Calculated properties

gaseous Co(CO)3⁻, singlet, anion of: tricarbonylcobalt; PBE0-D3(BJ)//ωB97X-D3(BJ); electronic energy of the triplet relative to the singlet: 0.23 eV
theta-copper dialuminide (I4/mcm), Ga on the Cu site (Ga<sub>Cu</sub>); GGA-PBEsol (remark: not checked against measurements); relaxation volume: 6.8 Å³; slope of the formation energy with tensile biaxial strain in the (001) plane: -43 meV/%; slope of the formation energy with tensile strain under uniaxial stress along [100]: -14 meV/%
beta-gallium oxide (C2/m), F interstitial defect (F<sub>i</sub>), defect charge of -1; HSE06; distance from F to Ga (the 2 nearest Ga): 1.94 Å; stretching force constant between F and Ga (the 2 nearest Ga): 5.9 eV/Å²; distance from F to O (the nearest O): 2.26 Å; stretching force constant between F and O (the nearest O): 6.8 eV/Å²; distance from F to O (the 2nd to 3rd nearest O): 2.34 Å; stretching force constant between F and O (the 2nd to 3rd nearest O): 6.2 eV/Å²
antipolar orthorhombic (Pbca) Hf0.5Zr0.5O2 with Ca on 6.25% of the cation sites and compensating vacancies on 3.12% of the O sites, stress-free, one quasi-random Hf15Zr15Ca2O62 cell; r²SCAN (remark: not checked against measurements); shortest edge of the pseudocubic cell: 5.027 Å; middle edge of the pseudocubic cell: 5.119 Å; longest edge of the pseudocubic cell: 5.267 Å